* the reaction Ti(CH3)Cl3* → TiCl3* + CH3* on Al-terminated γ-TiAl(110) precovered with 3.7 CH3CH(CH2)CH3 per nm², 1.37 nm² cell: rev-vdW-DF2 (remark: this method missed its lab check on clean surfaces' barriers; the saddle has no imaginary mode on a rigid slab; the layer rearranges into a higher form than its reference, and a lower one may exist; may include a further rebuilding of the surface) TS energy shift, covered minus clean surface, gas-referenced 1.90 eV
* the reaction WH2Cp2* + H* → WH2(Cp)* + CpH* on W(110): rev-vdW-DF2 (remark: the saddle is only one stage's, and another may be higher; the barrier may be far too high, as the path may not begin at the reactant's lowest pose; DFT didn't follow the whole path) W–C distance in the transition state, breaking bond 3.06 angstrom, C-H separation at the saddle point for the nascent bond 1.10 angstrom, magnitude of the imaginary vibrational wavenumber at the saddle point, slab kept rigid 49 cm-1, Bader charge on the adsorbate in the transition state (net) -1.35 e, zero-point energy correction to the forward activation energy 0.12 eV
* gas-phase reaction RhCl3 + CH3CH2OH → Rh(CH3CH2O)Cl2 + HCl: ωB97X-D3(BJ) (remark: a ground state's spin is unsure) reacting Rh-Cl bond length in reactant 1 2.16 angstrom, Mayer bond index for the Rh-Cl bond that reacts in the first reactant 1.09, Rh partial charge in the first reactant (Hirshfeld scheme) 0.47 e
* amorphous In-Zn-O with In:Zn = 1:5, Zn atom (bonded to 5 O; to 4 O without the defect; 2.71 Å from the defect) at interstitial H (charge -1; as a hydroxyl; nearest metals Zn at 2.4 Å, Zn at 2.5 Å, Zn at 2.7 Å, Zn at 2.8 Å and In at 2.8 Å): LAK on r2SCAN geometries (remark: such values missed their lab check; a learned potential made the glass; it may ionize in a larger cell; metals trap two of the electrons, and in HSE06 such forms are almost never as stable as charge +1; includes a lasting rearrangement of the glass) ⁶⁷Zn quadrupolar coupling constant C_Q 11.7 MHz
* low-density a-InGaZnO4 (ρ = 4.75 g/cm³), In atom (bonded to 5 O; to 6 O without the defect; 2.25 Å from the defect) at an O vacancy (charge +2; the missing O was bonded to 3 In and 1 Ga; nearest metals In at 2.0 Å, In at 2.2 Å, Ga at 2.4 Å, In at 2.8 Å and Zn at 3.6 Å): DFT (r2SCAN) (remark: not checked against measurements; a learned potential made the glass; includes a lasting rearrangement of the glass; without the cell's charged background, about 0.2 eV higher per unit of positive charge; with the core hole its sign may differ) initial-state In 1s core-level shift (CLS) from the mean In binding energy in the defect-free film 0.27 eV, initial-state indium 1s core-electron binding energy minus that of the same atom without the defect 0.47 eV
* amorphous SiO2 with 4.1 F/nm², ligand transfer F* + B(CH3)3 → CH3* + BF(CH3)2, which hands CH3 to a top Si atom (originally bonded to 3 O and 1 F), 1.45 nm² supercell: ωB97M-V//r2SCAN+rVV10 with a CCSD(T) cluster correction (remark: not checked against measurements; one patch of a glass that a learned potential made; the surface is metastable, as it has a lower form) energy of adsorption before the reaction step (negative if bound) -0.49 eV, energy of the separated products relative to the separated reactants -0.14 eV, energy of the adsorbed product state with respect to the separated reactants -0.62 eV, desorption energy of the product molecule 0.48 eV
* an extra Tl atom in amorphous Al2O3, Fermi level at mid-gap: DFT (r2SCAN) (remark: not checked against measurements; a learned potential made the glass) lowest-energy charge state 1 e
* amorphous In-Ga oxide (In:Ga = 3:1), O atom (bonded to 3 In; 3.10 Å from the defect) at an O vacancy holding two H (charge 0; as two H on metals; the missing O was bonded to 3 In and 1 Ga; nearest metals In at 2.1 Å, Ga at 2.2 Å, In at 2.3 Å, In at 2.4 Å and In at 3.3 Å): DFT (r2SCAN) (remark: such values missed their lab check; a learned potential made the glass) NQCC C_Q for ¹⁷O 4.86 MHz, η (EFG) 0.75